DFT (PBEsol) run on Co4Pt3Pd (P4/mmm), Ga_Co (next to 4 Co, 4 Pd and 4 Pt), 12.5% Ga finished: density of states within about 0.4 eV of the Fermi level = 1.158 states/eV per atom, spin polarisation near the Fermi level = -58.34 %, net spin moment of the cell = 15.13 μB, largest spin moment on one atom = 1.923 μB
DFT (PBEsol) run on Pd2Au3Cu (C2/m), Cd_Pd (site 1 of 3), 1 in 12 finished: density of states within about 0.4 eV of the Fermi level = 0.397 states/eV per atom
hybrid DFT (HSE06) run on Pd8In (I4/mmm) finished: density of states within about 0.4 eV of the Fermi level = 0.759 states/eV per atom
DFT (PBEsol) run on CrIr2Rh (Ama2), Pd_Rh, 1 in 8 finished: density of states within about 0.4 eV of the Fermi level = 0.914 states/eV per atom, spin polarisation near the Fermi level = 17.72 %, net spin moment of the cell = 3.338 μB, largest spin moment on one atom = 0.754 μB
DFT (LDA) run on Sc6O5 (C2/m) finished: density of states within about 0.4 eV of the Fermi level = 0.486 states/eV per atom
DFT (r2SCAN) run on NbNiSi (P4/nmm), In substituting for Si, 1 in 8 finished: density of states within about 0.4 eV of the Fermi level = 0.691 states/eV per atom
DFT (r2SCAN) run on TaW2MoAs6 (Cm) finished: density of states within about 0.4 eV of the Fermi level = 0.388 states/eV per atom
DFT (PBEsol) run on MgZr3Ti2 (P4/mmm), In_Mg, 1 in 4 finished: density of states within about 0.4 eV of the Fermi level = 1.120 states/eV per atom
OFR2 run on NiSi (Pmmn), Mo substituting for Ni, 1 in 16 finished: density of states within about 0.4 eV of the Fermi level = 0.258 states/eV per atom
DFT (r2SCAN) run on tetragonal SrCuO2, Ga_Cu, 1 in 8 finished: density of states within about 0.4 eV of the Fermi level = 0.153 states/eV per atom
BEEF-vdW run on MgCoNi2C (P4/mmm), neutral Ni vacancy, 30-atom cell finished: density of states within about 0.4 eV of the Fermi level = 0.588 states/eV per atom
BLYP run on NaAlSi (P4/nmm), Ge_Si, 1 in 8 finished: density of states within about 0.4 eV of the Fermi level = 0.137 states/eV per atom